DFT results

monoclinic As₂Se₃(010) with a tetragonal FeNi(101) overlayer by r²SCAN+rVV10 with HSE06 band edges (remark: this method failed a lab check: a barrier's change between two metals on one substrate) -> electron barrier 1.45 eV, hole barrier 0.51 eV
Y in place of Ti at the interface of C49-TiSi2(021) on Si(110), 0.6×10¹⁴ per cm² by r²SCAN (remark: the contact is strongly strained; an idealized interface; this method failed its lab check) -> segregation energy (from the interior of C49-TiSi2) -1.79 eV
GaN(0001) covered by Co by r²SCAN with HSE06 band edges (remark: this method failed its lab check) -> electron barrier 1.25 eV, hole barrier 1.90 eV
P-3m1 La2O3(0001) on Pmc21 ScAlN2(010) [wurtzite (10-10)] by r²SCAN+rVV10 with HSE06 band edges -> valence offset (film less substrate) -1.63 eV, conduction offset (film less substrate) -0.56 eV
orthorhombic Si₂N₂O(110) with a hexagonal BaAg₅(112̄1) overlayer by r²SCAN+rVV10 with HSE06 band edges (remark: this method failed a lab check: a barrier's change between two metals on one substrate) -> electron barrier 3.94 eV, hole barrier 2.71 eV
Pm-3m LaAlO3(110), distorted by relaxation, on Fm-3m Pt(110) by r²SCAN+rVV10 (remark: this method missed its lab check) -> static permittivity of the film's bulk crystal along the normal 29.5, electronic permittivity of the film's bulk crystal along the normal 4.48
CoAl(110) on HfO2(210) (polar orthorhombic hafnia structure) by r²SCAN+rVV10 -> spacing 1.66 Å
orthorhombic LaScO₃(100)/cubic Ir(100) interface by r²SCAN+rVV10 (remark: this method missed its lab check) -> static permittivity of the film along the normal 27.9
monoclinic Bi₂In₄S₉(001) with a cubic TiW(110) [bcc (110)] overlayer by r²SCAN+rVV10 with HSE06 band edges (remark: this method failed a lab check: a barrier's change between two metals on one substrate) -> electron barrier 0.02 eV, hole barrier 2.28 eV
IrSn2 on Ge(111) by r²SCAN -> interface energy 0.69 J/m²
Al0.3125Ga0.6875Sb/In0.125Ga0.875Sb on GaSb(001) by HSE06 + SOC -> electron barrier from the first layer into the second -0.347 eV, hole barrier from the first layer into the second -0.183 eV, calculated first layer's gap 0.984 eV, calculated second layer's gap 0.453 eV
Hf2Ga3 on CdSe(0001) by r²SCAN with HSE06 band edges (remark: this method failed its lab check) -> electron barrier -0.28 eV, hole barrier 1.70 eV